Compound & Space group & System & Functional & Remark & Result \\
\hline
alpha-cristobalite SiO$_2$ (101) surface carrying 4.9 × 10¹⁴ single silanols/cm² & - & band of the bend of OH bonded to Si (the 2nd highest in wavenumber of 3 such; one mode per cell) at the reacting site after the step O-H* + Si(nPr)(OMe)3 → O-Si(nPr)(OMe)2* + MeOH, 1.6 nm² surface cell & r2SCAN+rVV10 & such values missed their lab check in r2SCAN+rVV10; the product may have lower forms & harmonic frequency 1003 1/cm; harmonic wavenumber ν̃ of the deuterated analogue (D instead of H) 773 1/cm \\
diamond cubic silicon & Fd$\bar{3}$m & complex formed by substitutional C and interstitial H, charge +1, C3v symmetry, local vibrational mode: the 2nd highest of 4, a bend or wag of H across its bond to C, 2-fold degenerate & HSE06 at r2SCAN's lattice & - & harmonic wavenumber for a supercell of 64 lattice sites 874 1/cm \\